Within vdW-DF-C09, TiMoTe₄ (titanium molybdenum telluride) [P6̄m2] is found to have a density of states within about 0.4 eV of the Fermi level of 0.400 states/eV per atom. Au₂PbP₂ (gold lead phosphide) [Cmcm] was studied in PBE, where its density of states within about 0.4 eV of the Fermi level equals 0.341 states/eV per atom. A substitutional Cl impurity at the Se site (Cl(Se)) in ordered HfSe₀.₅Te₁.₅ [P3m1] (1 in 4) was studied in PBE+D3(BJ), where its density of states within about 0.4 eV of the Fermi level equals 0.465 states/eV per atom. Within optB88-vdW, Ta2NbN3 [P-6] (remark: doubtful) is found to have a density of states within about 0.4 eV of the Fermi level of 0.153 states/eV per atom.